First-principles data

Q: What does PET-OMAD-S (machine-learned potential) give for RuGe (space group R3̄m, #166)?
A: The volume per atom is 16 Å³ per atom.